Compound, Symmetry, System, Theory, Remark, Result, experiment
Au2Ni6Pb5Sn7, "Pm, no. 6", -, PET-OMat-S (machine-learned potential), -, bulk modulus K 71 GPa, -
(10-11) AgPd4 surface, "R-3m, no. 166", d_slab = 7.1 Å, HSE06, -, DOS within ~0.2 eV of EF 0.773 states/eV per atom, -
Bi2GeTe4, "R-3m, no. 166", "Na dopant on a Ge site, 1 in every 4 substituted", r2SCAN+rVV10, -, substitution energy -1.4 eV, -
BaO3Sc, "Pm-3m, no. 221", "In dopant on a Sc site, 1 in every 8 substituted", TM, doubtful: it includes the strain energy of another functional's geometry, substitution energy 4.9 eV, -
Rb2NiH4, I4/mmm, -, PET-OMat-S (machine-learned potential), -, atomic volume 20 A^3/atom, -
Ba4BiP, "P4/mmm, no. 123", "neutral Bi vacancy defect, 24-atom host supercell, chemical potentials taken from the elemental phases", r²SCAN, -, E_form 3.7 eV, -
MoZn3, "Pm-3m, no. 221", -, PET-OMat-S (machine-learned potential), -, formation energy 0.0 eV atom⁻¹, -
CuF2O3W, "P21/m, no. 11", "Ni dopant on a Cu site, 1 in every 4 substituted", r2SCAN+rVV10, -, total magnetization of the cell 5 μ_B; maximum atom-resolved spin moment 1.732 μ_B, -
quadruple perovskite Cu3Fe4O12Y, "Im-3, no. 204", "Mn dopant on a Fe site, 1 in every 8 substituted", PBEsol, -, DOS within ~0.4 eV of EF 0.590 states/eV per atom; spin polarization around the Fermi energy -33.07 %; total magnetization of the cell 11.33 μ_B; maximum atom-resolved spin moment 2.188 μ_B, -
CoEu2O14S2Te2, "P-1, no. 2", -, HSE06, -, calculated energy gap between occupied and unoccupied states 0.213 eV; maximum atom-resolved spin moment 6.429 μ_B, -
(11-20) CoO6SeSr surface, "P312, no. 149", d_slab = 4.9 Å, HSE06, -, total magnetic moment per atom 0.3 μ_B/atom, -
CrCsSe2, "R-3m, no. 166", -, PBEsol, without LO-TO splitting, top zone-centre optical mode 249 1/cm, -
VNi6Si, P4/mmm, -, r²SCAN, "doubtful: the average over energy may be far from the value at the Fermi level itself, and can even change the other way", DOS within ~0.4 eV of EF 0.799 states/eV per atom, -
(001) AuSr2 surface, "Pnnm, no. 58", d_slab = 9.0 Å, HSE06, -, work function 2.6 eV, -
Mg5ZnN4, Pmmn, "C substituting for N (6-fold site), 1 in 16", PBEsol, -, total magnetization of the cell 1 μ_B; maximum atom-resolved spin moment 0.406 μ_B, -
SrAu2Ga, P63/mmc, "(11-20) surface, 11.3 Å film", HSE06, doubtful, DOS within ~0.2 eV of EF 0.508 states/eV per atom, -
(311) Si3U surface, "Pm-3m, no. 221", d_slab = 12.0 Å, r2SCAN+rVV10, -, specific surface energy 2.1 J/m², -
Ir3Se2Te4, C2/m, -, SevenNet-l3i5 (machine-learned potential), -, frequency of the lowest Γ-point optical mode (negative values denote imaginary frequencies) 47.55 1/cm, -
Ba3Cd3Ga6Li2Zn, "C2, no. 5", -, PET-OMAD-S (machine-learned potential), -, atomic volume 23 A^3/atom, -
Fe3H2Na3O22Se6, "P1, no. 1", dopants close together, r²SCAN, doubtful: it includes the strain energy of another functional's geometry, pairwise interaction energy ΔE_int (positive = repulsive) 0.091 eV, -
2H-CuO2Y, "P63/mmc, no. 194", "As dopant on an O site, 1 in every 16 substituted", HSE06, -, calculated largest spacing between adjacent energy levels near the Fermi level 1.634 eV; calculated energy gap between occupied and unoccupied states 0.000 eV; total magnetization of the cell 1 μ_B; maximum atom-resolved spin moment 0.243 μ_B, undoped CuO2Y (phase not stated): optical gap 3.5 eV
Zr2Sn3S3Se7, Cm, -, rVV10, -, DOS within ~0.4 eV of EF 0.278 states/eV per atom, -
(11-20) LaMgNi2Si2 surface, "P-3m1, no. 164", d_slab = 4.1 Å, PBEsol, -, DOS within ~0.2 eV of EF 0.836 states/eV per atom, -
AlH6LiRb2, "Fm-3m, no. 225", "Ba dopant on a Rb site, 1 in every 8 substituted", r²SCAN, -, "lattice parameter a 8.123 angstrom; doped-site bond distance d_avg, averaged over the 12 nearest neighbours 2.778 angstrom; relative variation of the volume per atom 2.039 %", -